Computed values

| Formula | System | Functional | Dissociative adsorption barrier of gas-phase H2 (MLIP, on MLIP-relaxed structures) [eV] |
|---|---|---|---|
| potarite (HgPd) | (101) facet | PET-MAD (on structures that it relaxed, not DFT) | 0.24 |